First-principles data

| crystal | symmetry | functional | result |
|---|---|---|---|
| NiIrO<sub>4</sub> | I4<sub>1</sub>md | r²SCAN+U | sizes of spin moments (with spin-orbit coupling, Ni) 1.36 μB; sizes of spin moments (with spin-orbit coupling, Ir) 0.14 μB; net spin moment (with spin-orbit coupling) 1.04 μB per formula unit |
| PbIn2NpBr8 | P2/m | r²SCAN+U | sizes of spin moments (with spin-orbit coupling, Np) 2.87 μB; net spin moment (with spin-orbit coupling) 2.89 μB per formula unit |
| EuZrI<sub>6</sub> | C2/c | r²SCAN+rVV10 | sizes of spin moments (with spin-orbit coupling, Eu) 6.78 μB; net spin moment (with spin-orbit coupling) 6.98 μB per formula unit |
| Th6Mn23-type Hf<sub>6</sub>Co<sub>23</sub> | - | r2SCAN | sizes of spin moments (with spin-orbit coupling, Hf) 0.27 μB; net spin moment (with spin-orbit coupling) 33.03 μB per formula unit |
| BiNiV2O8 | P-3m1 | r²SCAN+U | sizes of spin moments (with spin-orbit coupling, Ni) 1.75 μB; net spin moment (with spin-orbit coupling) 3.00 μB per formula unit |
| Hf<sub>3</sub>V<sub>2</sub>Al<sub>6</sub> | Pmmn | r2SCAN | sizes of spin moments (with spin-orbit coupling, V) 1.48 μB |
| CsZn2MnI8 | R-3 | r²SCAN+U+rVV10 | sizes of spin moments (with spin-orbit coupling, Mn) 4.58 μB; net spin moment (with spin-orbit coupling) 4.70 μB per formula unit |
| BaPaS<sub>3</sub> | Pnma | r²SCAN+rVV10 | sizes of spin moments (with spin-orbit coupling, Pa) 0.85 μB |